Calculated properties

We ran hybrid DFT (HSE06) on the Cl_O-Sc_Zr associate in monoclinic zirconium dioxide in No. 14 (charge -1, spin 1/2, on the O site with 3 Zr at a mean 2.09 Å, about C1 symmetry, nucleus: Zr with 7 O at 2.05 to 2.30 Å, 5.6 Å from the atom with the most spin) (remark: hardly checked against measurements for such a metal; much of the isotropic part may be the PAW potential's error; the isotropic part is numerically unsure by about 3 MHz; the orbital term is left out, and may be large; the isotropic part lacks core polarization) and found that its isotropic ⁹¹Zr HFCC is -5.59 MHz. We ran PBEsol + non-self-consistent spin-orbit coupling on rescaled r²SCAN geometries on a free-standing 3.12 nm thick (111) film of AuAl2 in Fm-3m (27 atomic layers, both faces Al-terminated and cut 0.87 Å above the next Au layer, 300 K, current along [1-21]) (remark: not checked against measurements) and found that its G_ball/W (ΔEF = -0.2 eV) is 22.2 G₀/nm, its G_ball/W (ΔEF = -0.1 eV) is 21.1 G₀/nm, its G_ball/W (ΔEF = +0.1 eV) is 22.0 G₀/nm and its G_ball/W (ΔEF = +0.2 eV) is 19.4 G₀/nm. We ran harmonic transition-state theory on r²SCAN+rVV10//rev-vdW-DF2 on the reaction CH2NC* → CH2* + CN* on Al/Cu-terminated η2-CuAl(001) (axes b < c < a) (remark: the same calculation in rev-vdW-DF2 missed its lab check on barriers) and found that its log10(kf/s⁻¹) at 200 °C is 2.6, its log10(kf/s⁻¹) at 300 °C is 4.7, its log10(kf/s⁻¹) at 400 °C is 6.2 and its log10 of the backward rate constant in site⁻¹ s⁻¹ at 300 °C and unit coverages is -1.9. We ran LAK on r²SCAN geometries on an O atom (bonded to 1 In and 3 Zn; 3.46 Å from the defect) at an O vacancy (charge +2; the missing O was bonded to 4 Zn; nearest metals Zn at 1.7 Å, Zn at 2.4 Å, Zn at 2.7 Å, Zn at 2.9 Å and In at 3.1 Å) in amorphous In-Zn oxide (In:Zn = 1:5) (remark: such values missed their lab check; a learned potential made the glass; includes a lasting rearrangement of the glass) and found that its C_Q(¹⁷O) is -2.32 MHz. We ran hybrid DFT (HSE06) on interstitial O near the a-HfO2/a-In3GaZn2O8 interface (0.5 Å into the amorphous In3GaZn2O8 from interface 2, bonded to 1 Hf + 1 O + 2 Zn at charge 0, bonded to 2 Hf + 1 Zn at charge -2, Fermi level at the VBM of amorphous In3GaZn2O8, against O2 molecules) (remark: one site in one model; not checked against measurements) and found that its defect formation energy in charge state 0 is 0.87 eV. We ran DFT (r2SCAN) on a Ga atom (with a share of the trapped electrons; neighbours O at 1.87, 1.89 and 1.92 Å; nearest metal Ga at 2.46 Å; 1.53 Å from the defect) at an O vacancy (charge 0; the missing O was bonded to 3 Ga; nearest metals Ga at 1.4 Å, Ga at 1.5 Å, Ga at 2.8 Å, Ga at 3.2 Å and Ga at 3.3 Å) in non-crystalline Ga2O3 (remark: not checked against measurements; a learned potential made the glass; with the core hole its sign may differ) and found that its Ga 1s BE shift (initial state only) vs. mean Ga BE of the defect-free film is -0.16 eV and its initial-state gallium 1s core-electron binding energy minus that of the same atom without the defect is 0.09 eV. We ran r²SCAN+rVV10 on a Cl atom (in Cl3Ti; bonded to Ti, and to Al of the surface; Cl-Ti 2.55 Å, Cl-surface Al 2.26 Å) of the adsorbed product of the step TiCl4 → TiCl3* + Cl* on clean AlN(10-10) (coverage 1.08 per nm²) (remark: the product may have lower forms) and found that its vertical distance above the highest heavy atom of the adsorbate-free surface is 2.1 angstrom. When near-interface V_O for SiO2 on the polar c-plane faces of 4H-SiC (5.2 Å into the amorphous SiO2 from interface 1, the Si face, (0001), of 4H-SiC against SiO2, total charge 0, reaction: Si-Si + NH3 → Si-NH2 + H-Si) is calculated with RPBE (remark: one path at one site in one model; an end point may not be fully relaxed; not checked against measurements), the EFS relative to neutral site + NH3(g) is -0.21 eV. When a short-circuited Pd(111)/wurtzite Zn0.67Mg0.33O(0001)/Pd(111) capacitor (8 cation planes thick, ordered alloy with zigzag chains of the rarer cation, fcc Pd strained to fit the film, abrupt single-domain model) is calculated with PBEsol with a finer k-mesh on r²SCAN+rVV10 geometries (remark: the same calculation in r2SCAN+rVV10 missed its lab check; sensitive to spin; includes any change in the interface's bonding), the change in electron Schottky barrier height on polarization reversal (P away from minus toward the electrode) is -0.21 eV. We ran DFT (r2SCAN) on B on Ga's site next to Li on Ga's site in wurtzite GaN in P63mc (charge -2, C1 symmetry, local vibrational mode: the 5th highest of 8 found about its light atoms, mainly a stretch of N-B, in a phonon gap) (remark: its lab check passed, but had no case like this; further local modes may be missing) and found that its harmonic frequency ω is 486 cm⁻¹, its ω_harm (defect B: ¹¹B → ¹⁰B) is 494 cm⁻¹ and its mode wavenumber in the harmonic approximation (one N 1.72 Å from the defect's B labelled as ¹⁵N rather than ¹⁴N) is 482 cm⁻¹. We ran ωB97M-V/SMD//B3LYP-D4 on intermediate 2 of the aqueous SiF3-N(CH3)SiH3 + HF reaction (Si-N bond breaking, cluster model of SiCN) (3 further explicit waters, etchant at 1 mol/L, associative path; at this point: adduct) and found that its Si–N(leaving group) Wiberg bond index is 0.48, its IAO net charge q(Si) of the central atom is 2.04 e and its leaving-nitrogen IAO charge is -0.81 e. When B_i in α-quartz silicon dioxide (net spin 1 μB at charge +2 and 0 μB at charge +1, in a metastable form at charge +1) is calculated with HISS (remark: one charge is never the lowest (negative U); such values missed their lab check), the photon energy of vertical emission on electron capture at charge +2, if radiative is 1.92 eV, the vertical excitation energy from the defect level to the CBM, initial charge state +1 is 7.95 eV, the vertical luminescence energy for valence-band hole capture, initial defect charge +1 is 1.02 eV and the vertical photoionization energy for hole emission from charge state +2 is 7.06 eV. We ran hybrid DFT (HSE06) on V_O-mediated Cl_O diffusion in zircon-type ZrSiO4 (path: the lowest for long-range travel, charge +1) (remark: not checked against measurements) and found that its migration energy ΔEm is 4.25 eV, its migration volume ΔVm = ∂Em/∂P is 0.2 Å3, its slope of migration energy vs. tensile biaxial strain in the (001) plane is -51 meV/%, its lowest (signed) strain coefficient of the migration energy among orientations, under uniaxial tension along [100] is -144 meV/% and its max. dE_m/dε over orientations (uniaxial stress ∥ [100], tensile ε > 0) is 95 meV/%. We ran PBE0-D3(BJ)//ωB97X-D3(BJ) on the metathesis reaction SiH2ClCH3 + Al(CH3)3 → SiH2(CH3)2 + Al(CH3)2Cl in the gas phase (remark: not checked against measurements) and found that its H(TS) − H(separated reactants) at 298 K on the singlet (S = 0) surface is 63.9 kJ/mol. When the reaction of HF with Si(OH)3–OSi(OH)3 (model compound for SiO2) that cleaves the Si–O linkage in aqueous solution (1 further explicit water, etchant at 1 mol/L, associative path) is calculated with PBE0-D3(BJ)/SMD//B3LYP-D4 (remark: this method missed its lab check; the change with temperature is unreliable), the log10(k_Eyring/s⁻¹) per bond at 80 °C with 1 mol/L etchant is 1.3. We ran r²SCAN+rVV10//rev-vdW-DF2 on the reaction 6 AlH3(N(CH3)3)(g) + RuO4(g) → RuAl6(s) + 6 N(CH3)3(g) + 5 H2(g) + 4 H2O(g) (remark: this method missed its lab check, putting depositions too far uphill) and found that its reaction energy (electronic) is -9.37 eV, its ΔrG at 200 °C, pi = 1 bar for every gas is -13.80 eV, its ΔrG at 300 °C, pi = 1 bar for every gas is -14.80 eV and its ΔrG at 400 °C, pi = 1 bar for every gas is -15.80 eV. We ran DD-PBE0 on r²SCAN+rVV10 geometries on perovskite-phase BaTiO3 with 1 bismuth and 1 lithium co-substituted for barium in every 8 formula units (lowest arrangement found, stress-free, space group P4mm) (remark: not checked against measurements) and found that its theoretical electronic band gap is 3.46 eV. When a shorted thin-film capacitor of wurtzite-structured Al0.67Sc0.33N(0001) with Ti-terminated TiN(111) as top and bottom electrodes (8 cation planes thick, ordered alloy with zigzag chains of the rarer cation, rock-salt TiN strained to fit the film, abrupt single-domain model, with 1/3 H added for each outermost cation at its top interface, polarized away from the top interface) is calculated with RPBE on r²SCAN+rVV10 geometries (remark: not checked against measurements; the electrode is strained by up to 5.6%), the out-of-plane electric field Ez inside the film (negative if antiparallel to P) is 5.5 MV/cm. When a 4-atom Sn cluster on bare β-Si3N4(0001) (lowest form found, unreacted with the surface) is calculated with HSE06+D3(BJ)//r²SCAN+rVV10 (remark: the same calculation in r2SCAN+rVV10 missed its lab check; the surface is metastable, as it has a lower form), the average adatom–adatom binding energy per atom of the cluster, isolated-adatom reference (positive = attractive) is 0.40 eV, the cluster binding energy per atom with respect to atoms in vacuum (> 0 if bound) is 4.53 eV and the fragmentation energy into adsorbed clusters of 2 and 2 atoms is 0.55 eV. We ran rev-vdW-DF2 with HSE06 band edges on F_S in B1 lead(II) sulfide (with the pure elements as reservoirs) (remark: not checked against measurements) and found that its defect formation enthalpy with the Fermi energy at midgap is -1.93 eV and its most stable charge state with the Fermi level at midgap is 1 e. We ran RPBE on rescaled r²SCAN geometries on a freestanding 1.84 nm (100) film of niobium phosphide in No. 109 (11 atomic layers) (remark: functionals differ widely on its moments; another spin state competes) and found that its max. site magnetic moment is 0.00 μB. We ran HSE06 at r²SCAN's lattice on the Al_In-N_O associate in bixbyite indium(III) oxide (charge 0, C1 symmetry) and found that its d(N–Al) at the defect is 2.012 angstrom and its mean Al–O distance (defect Al to 5 O neighbours) is 1.997 angstrom. We ran r²SCAN with HSE06 band edges on W_Zn in zinc blende ZnS (remark: such peaks were too low in GaN) and found that its vertical emission energy for radiative electron capture by the +2 state is 1.54 eV. We ran CCSD(T)//ωB97X-D3(BJ) on the gas-phase dissociative electron attachment e⁻ + Pd(O2CH)2 → Pd(O2CH)⁻ (rearranged) + O2CH (remark: not checked against measurements) and found that its thermochemical reaction threshold ΔE(0 K) is 2.11 eV.